First-principles data

- SrMgTe₂ in R-3m: PET-OMAD-S (machine-learned potential) compression modulus 41 GPa
- La₂FeNiO₆ in R-3: DFT (r2SCAN) (remark: doubtful) compression modulus 181 GPa
- palladium ditelluride in P-3m1, under uniaxial strain of +1% in the [11-20] direction: WC average DOS within approximately ±0.2 eV of the Fermi level 0.489 states/eV per atom, average Fermi velocity 6.315 10⁵ m/s
- CsSnSbBr₆ in P312: MACE-MPA-0 (machine-learned potential) (remark: without LO-TO splitting) highest Γ-point phonon frequency 179 cm^-1
- Ir₂PdCd₃ in Cmmm: MS0 mean atomic volume 16.3 Å3/atom
- MgTi2Cr in P4/mmm, on the lattice of MgTi2Mo: LAK average DOS within approximately ±0.2 eV of the Fermi level 0.897 states/eV per atom, average Fermi velocity 2.077 10⁵ m/s
- Y₃Ru₂Au in P4/mmm: PET-OMAD-S (machine-learned potential) (remark: without LO-TO splitting) highest Γ-point phonon frequency 212 cm^-1
- BiIn₂LaTe₆ in Cm: HSE06+D3(BJ) (remark: doubtful) hole conductivity effective mass (directional harmonic mean) 0.293 mₑ
- BaRh₂Cu₃ in P6/mmm: hybrid DFT (HSE06) mean atomic volume 16.8 Å3/atom
- CdAg in P4/nmm: vdW-DF3-opt1 average DOS within approximately ±0.2 eV of the Fermi level 0.254 states/eV per atom, average Fermi velocity 12.78 10⁵ m/s
- InAl4PAs4 in R3m, +1.5% uniaxial strain along [0001]: OFR2 strain energy 1.969 meV atom⁻¹, axial stress under uniaxial loading (tensile positive) 1.905 GPa
- La2Ni2GeSi in P-6m2: hybrid DFT (HSE06) mean atomic volume 20.9 Å3/atom